First-principles data

Q: What does HSE06 give for Mn2Bi3 (10-11) [R-3c] (d_slab = 8.5 Å) (remark: doubtful: it includes the strain energy of another functional's geometry)?
A: The surface energy is 0.40 J m⁻².

Task: estimate the PET-MAD-S 1.6 (machine-learned potential) result for Na2CdSiSe4 (100) [I-4] (d_slab = 10.0 Å).
Answer: surface energy 0.29 J m⁻²